Within HSE06-D3(BJ)//r2SCAN+rVV10, the etch step (*Si)2(*SiH)Si(NH2) + HF(g) + H2O(g) → (*Si)2SiF(NH2) + *SiH2 + H2O(g) (HF breaking the Si-Si dimer bond, with H2O as the proton's relay) on Si(100)-(2×1), with one NH2 and one H on each dimer, and every NH2 on the same side of the row (1.18 nm² cell) (remark: r2SCAN+rVV10 missed its lab check on barriers) is found to have a barrier height ΔE‡ above the adsorbed pre-reaction complex of 2.10 eV, a TS energy relative to isolated reactants of 0.86 eV and an E(TS) − E(adsorbed products) of 2.62 eV.

Within ωB97M-V//r2SCAN+rVV10 with a CCSD(T) cluster correction, the reaction OH* + EtSH → SEt* + H2O (surface group's replacement) on non-crystalline SiO₂ with 4.1 surface OH per nm² (1.45 nm² simulation cell) (remark: not checked against measurements; one patch of a glass that a learned potential made) is found to have a ΔE‡ (from the adsorbed state) of 2.16 eV, an ETS relative to separated reactants of 1.42 eV and a reverse activation barrier measured from the adsorbed final state of 1.10 eV.